crystal	space group	case	functional	remark	V/N [Å³ per atom]
GaAlP2	P-4m2	-	TM	-	20
BeCdO2	I-42d	at 6 GPa	DFT (r2SCAN)	-	10
Ca6ZrSe8	Fm-3m, No. 225	external pressure of 1 GPa	DFT (LDA)	-	25
Cd3ZnSe3Te	Pm, No. 6	-1.6% (010) biaxial strain	Stillinger-Weber (force field)	-	27
Cs3H2F	Immm, No. 71	-	hybrid DFT (HSE06)	-	31
PdFeOTe	P4/nmm, No. 129	-0.5% [110] uniaxial strain	hybrid DFT (HSE06)	doubtful: it relaxed to a cell whose proportions differ from the given one's by over 8%	17
Fr2RbH3	I4/mmm, No. 139	-1% (100) biaxial strain	SG4	-	30
Cs2SiCl4Br2	I4/mmm, No. 139	-	PET-MAD-S 1.6 (machine-learned potential)	-	32